Calculated properties

AlIn2MnS6 in C2/c; r2SCAN shifted to the HSE06 gap; refractive index n for 589 nm light polarised at 45° to the c axis: 2.72; n(589 nm) at 19° from the b axis: 3.12; refractive index for 589 nm light polarised at an angle of 42° to the a-axis: 3.24
O8P2Sn3 in C2/c; r2SCAN shifted to the HSE06 gap; refractive index along the b axis at 589 nm: 1.92; refractive index for 589 nm light polarised at an angle of 16° to the a-axis: 1.95; refractive index n for 589 nm light polarised at 45° to the c axis: 1.97
Ba2CuReO6 in R-3m; r2SCAN shifted to the HSE06 gap; real part of the refractive index at 589 nm with the electric field perpendicular to c: 2.60; n (E ∥ c, λ = 589 nm): 3.48
Tl2Mn3Cl8 in C2/m; r2SCAN+U+rVV10 shifted to the HSE06 gap; refractive index along the b axis at 589 nm: 1.87; refractive index n for 589 nm light polarised at 3° to the c axis: 1.87; RI at 589 nm (almost normal to the bc plane): 1.93